Simulation summary

According to r²SCAN+rVV10, the reaction N-H* + MoO2Cl2 → N-MoO2Cl* + HCl at a full inhibitor layer of butyltrihydroxysilane (bound by Si(nBu)(OH)3 + NH2* → SiC4H11O3* + NH3; 3.4 per nm²), less one molecule per cell, on amorphous Si3N4 with surface densities of 4.3 NH2 and 4.3 NH per nm² (slab cell with a surface area of 1.16 nm²) (remark: an unconfirmed saddle; one patch of a glass that a learned potential made; the reference layer relaxed to a lower form; the slab has a lower form) has a Mo–N distance of the forming or breaking bond in the activated complex of 2.12 Å, a reacting N-H distance at the transition state (shorter of two) of 1.21 Å, a longer of the two reacting N-H distances at the TS of 1.38 Å, a Mo–Cl distance of the forming or breaking bond in the activated complex of 2.51 Å and a H–Cl distance of the forming or breaking bond in the activated complex of 2.99 Å.
According to r²SCAN+rVV10, the reaction [C5H4N]* + Mo(NtBu)2(NMe2)2 → NMe2* + [C5H4N]Mo(NtBu)2(NMe2)* (Mo(NtBu)2(NMe2)2 = bis(tert-butylimido)bis(dimethylamido)molybdenum) at a full inhibitor layer of pyridine (bound by pyridine → C5H4N* + ½ H2; 4.7 per nm²), less one molecule per cell, on clean W(110) (slab cell with a surface area of 1.48 nm²) has a reacting Mo-N distance at the transition state (shorter of two) of 2.34 Å, a longer of the two reacting Mo-N distances at the TS of 2.41 Å and a N–W distance of the forming or breaking bond in the activated complex of 2.94 Å.
At the r²SCAN+rVV10 level, the reaction [C6H17N2Si]* + Mo(CO)6 → [C6H17N2Si]Mo(CO)5* + CO at a full inhibitor layer of bis(dimethylamino)dimethylsilane (bound by SiMe2(NMe2)2 → SiC6H17N2* + ½ H2; 2.0 per nm²) on clean Mo(110) (slab cell with a surface area of 1.54 nm²) (remark: an unconfirmed saddle; other bonds change too) shows a Mo–N distance of the forming or breaking bond in the activated complex of 2.47 Å and a Mo–C distance of the forming or breaking bond in the activated complex of 2.58 Å.
According to r²SCAN+rVV10, the reaction Mo(NtBu)2(NMe2)2 → Mo(NtBu)2(NMe2)* + NMe2* (Mo(NtBu)2(NMe2)2 = bis(tert-butylimido)bis(dimethylamido)molybdenum) at a full inhibitor layer of 3-hexyne (bound by hexyne → C6H9* + ½ H2; 2.8 per nm²) on clean (100)-oriented TiN surface (slab cell with a surface area of 1.78 nm²) (remark: an unconfirmed saddle; its electronic state is in doubt; the inhibitors move aside, over an unknown barrier) has a Mo–N distance of the forming or breaking bond in the activated complex of 3.15 Å and a N–Ti distance of the forming or breaking bond in the activated complex of 2.14 Å.